{"formula": "triclinic PbAt4O12", "sg": "P-1, triclinic", "xc": "DFT-r2SCAN", "average QTAIM charge of Pb [e]": 2.24, "average QTAIM charge of At [e]": 2.77, "average QTAIM charge of O [e]": -1.11}
{"formula": "orthorhombic ScHf2Zr", "sg": "Imm2, orthorhombic", "xc": "DFT-r2SCAN", "average QTAIM charge of Sc [e]": 1.17, "average QTAIM charge of Hf [e]": -0.54, "average QTAIM charge of Zr [e]": -0.10}
{"formula": "rhombohedral LaSc2MgCu4", "sg": "R-3m, rhombohedral", "xc": "DFT-r2SCAN", "average QTAIM charge of La [e]": 1.33, "average QTAIM charge of Sc [e]": 1.44, "average QTAIM charge of Mg [e]": 1.51, "average QTAIM charge of Cu [e]": -1.43}
{"formula": "orthorhombic LaRuSn", "sg": "Pnma, orthorhombic", "xc": "DFT-r2SCAN", "average QTAIM charge of La [e]": 1.31, "average QTAIM charge of Ru [e]": -1.04, "average QTAIM charge of Sn [e]": -0.27}
{"formula": "tetragonal Ca5Ni2As", "sg": "I4/mcm, tetragonal", "xc": "DFT-r2SCAN", "average QTAIM charge of Ca [e]": 1.25, "average QTAIM charge of Ni [e]": -1.97, "average QTAIM charge of As [e]": -2.29}
{"formula": "hexagonal MgZr2C", "sg": "P63/mmc, hexagonal", "xc": "DFT-r2SCAN", "average QTAIM charge of Mg [e]": 0.72, "average QTAIM charge of Zr [e]": 0.80, "average QTAIM charge of C [e]": -2.31}
{"formula": "tetragonal Y2MgPd5Zn2", "sg": "P4/mbm, tetragonal", "xc": "DFT-r2SCAN", "average QTAIM charge of Y [e]": 1.75, "average QTAIM charge of Mg [e]": 1.56, "average QTAIM charge of Pd [e]": -1.03, "average QTAIM charge of Zn [e]": 0.05}
{"formula": "triclinic C15H12Br2O3", "sg": "P-1, triclinic", "xc": "r2SCAN+rVV10", "average QTAIM charge of C [e]": 0.18, "average QTAIM charge of H [e]": 0.08, "average QTAIM charge of O [e]": -1.17, "average QTAIM charge of Br [e]": -0.07}
{"formula": "trigonal Pt3Al2", "sg": "P-3m1, trigonal", "xc": "DFT-r2SCAN", "average QTAIM charge of Pt [e]": -1.49, "average QTAIM charge of Al [e]": 2.23}
{"formula": "hexagonal Nb4C2AsP", "sg": "P-6m2, hexagonal", "xc": "DFT-r2SCAN", "average QTAIM charge of Nb [e]": 1.52, "average QTAIM charge of C [e]": -1.86, "average QTAIM charge of As [e]": -1.11, "average QTAIM charge of P [e]": -1.27}
{"formula": "monoclinic Ni7Ir3Si4", "sg": "C2/m, monoclinic", "xc": "DFT-r2SCAN", "average QTAIM charge of Ni [e]": -0.13, "average QTAIM charge of Ir [e]": -0.74, "average QTAIM charge of Si [e]": 0.78}
{"formula": "orthorhombic Mg5Ag6Ge", "sg": "Immm, orthorhombic", "xc": "DFT-r2SCAN", "average QTAIM charge of Mg [e]": 1.56, "average QTAIM charge of Ag [e]": -1.25, "average QTAIM charge of Ge [e]": -0.32}
{"formula": "Ca2NiGe3", "sg": "Fmmm", "xc": "DFT-r2SCAN", "average QTAIM charge of Ca [e]": 1.42, "average QTAIM charge of Ni [e]": -0.59, "average QTAIM charge of Ge [e]": -0.75}
{"formula": "B2 IrAl", "sg": "Pm-3m", "xc": "DFT-r2SCAN", "average QTAIM charge of Ir [e]": -2.29, "average QTAIM charge of Al [e]": 2.29}
{"formula": "tetragonal Ba2IrO4", "sg": "P4/mmm, tetragonal", "xc": "DFT-r2SCAN", "average QTAIM charge of Ba [e]": 1.60, "average QTAIM charge of Ir [e]": 1.38, "average QTAIM charge of O [e]": -1.15}
{"formula": "hexagonal Zr6CrSn2", "sg": "P-62m, hexagonal", "xc": "DFT-r2SCAN", "average QTAIM charge of Zr [e]": 0.91, "average QTAIM charge of Cr [e]": -1.85, "average QTAIM charge of Sn [e]": -1.80}
{"formula": "tetragonal Y2Cu4AuGa3", "sg": "P-4m2, tetragonal", "xc": "DFT-r2SCAN", "average QTAIM charge of Y [e]": 1.77, "average QTAIM charge of Cu [e]": -0.47, "average QTAIM charge of Au [e]": -0.99, "average QTAIM charge of Ga [e]": -0.22}
{"formula": "RbInS2", "sg": "I4/mcm", "xc": "r2SCAN+rVV10", "average QTAIM charge of Rb [e]": 0.81, "average QTAIM charge of In [e]": 1.31, "average QTAIM charge of S [e]": -1.06}
{"formula": "Cs2TcO4", "sg": "Pnma", "xc": "DFT-r2SCAN", "average QTAIM charge of Cs [e]": 0.89, "average QTAIM charge of Tc [e]": 2.31, "average QTAIM charge of O [e]": -1.02}
{"formula": "orthorhombic C2O2Cl2", "sg": "Pbca, orthorhombic", "xc": "r2SCAN+rVV10", "average QTAIM charge of C [e]": 1.28, "average QTAIM charge of O [e]": -1.14, "average QTAIM charge of Cl [e]": -0.14}
{"formula": "hexagonal MoRu3", "sg": "P63/mmc, hexagonal", "xc": "DFT-r2SCAN", "average QTAIM charge of Mo [e]": 0.83, "average QTAIM charge of Ru [e]": -0.28}
{"formula": "tetragonal Ca2Pd5Ge2", "sg": "P4/mmm, tetragonal", "xc": "DFT-r2SCAN", "average QTAIM charge of Ca [e]": 1.40, "average QTAIM charge of Pd [e]": -0.56, "average QTAIM charge of Ge [e]": -0.01}
{"formula": "rhombohedral Ca12P6N", "sg": "R-3, rhombohedral", "xc": "r2SCAN+rVV10", "average QTAIM charge of Ca [e]": 1.35, "average QTAIM charge of P [e]": -2.33, "average QTAIM charge of N [e]": -2.17}
{"formula": "cubic Cs2SrGeBr6", "sg": "Fm-3m, cubic", "xc": "r2SCAN+rVV10", "average QTAIM charge of Cs [e]": 0.88, "average QTAIM charge of Sr [e]": 1.55, "average QTAIM charge of Ge [e]": 1.06, "average QTAIM charge of Br [e]": -0.73}
{"formula": "Co4MnS8", "sg": "C2/m", "xc": "DFT-r2SCAN", "average QTAIM charge of Co [e]": 0.78, "average QTAIM charge of Mn [e]": 1.29, "average QTAIM charge of S [e]": -0.55}
{"formula": "cubic Rb4KCd3F12", "sg": "Im-3m, cubic", "xc": "DFT-r2SCAN", "average QTAIM charge of Rb [e]": 0.92, "average QTAIM charge of K [e]": 0.88, "average QTAIM charge of Cd [e]": 1.54, "average QTAIM charge of F [e]": -0.76}
{"formula": "cubic ZrFeIrAl", "sg": "F-43m, cubic", "xc": "DFT-r2SCAN", "average QTAIM charge of Zr [e]": 1.64, "average QTAIM charge of Fe [e]": -0.61, "average QTAIM charge of Ir [e]": -2.81, "average QTAIM charge of Al [e]": 1.78}
{"formula": "monoclinic C13H13N3O3", "sg": "P21, monoclinic", "xc": "r2SCAN+rVV10", "average QTAIM charge of C [e]": 0.31, "average QTAIM charge of H [e]": 0.21, "average QTAIM charge of O [e]": -1.25, "average QTAIM charge of N [e]": -1.01}
{"formula": "PtAg3", "sg": "R-3m", "xc": "DFT-r2SCAN", "average QTAIM charge of Pt [e]": -0.25, "average QTAIM charge of Ag [e]": 0.08}
{"formula": "monoclinic LiBe2PH2", "sg": "P21/m, monoclinic", "xc": "DFT-r2SCAN", "average QTAIM charge of Li [e]": 0.89, "average QTAIM charge of Be [e]": 1.63, "average QTAIM charge of P [e]": -2.39, "average QTAIM charge of H [e]": -0.89}
{"formula": "tetragonal Ti3Ru2Pt", "sg": "P4/mmm, tetragonal", "xc": "DFT-r2SCAN", "average QTAIM charge of Ti [e]": 1.47, "average QTAIM charge of Ru [e]": -1.41, "average QTAIM charge of Pt [e]": -1.61}
{"formula": "tetragonal IrIn6", "sg": "P4/mmm, tetragonal", "xc": "DFT-r2SCAN", "average QTAIM charge of Ir [e]": -1.30, "average QTAIM charge of In [e]": 0.22}